DFT-r2SCAN predicts that diffusion of Ga along the Σ11 (113)[11̄0] symmetric tilt GB in fcc Rh (remark: this method missed its lab check) has a ΔE_sub of Ga relative to the most stable Ga state there of 0.00 eV, a relative energy of the substitutional Ga–vacancy pair on Rh sites, referenced to the most stable Ga state there of 1.40 eV and an energy of the Ga interstitial/interstitialcy relative to the lowest-energy Ga configuration there of 2.66 eV.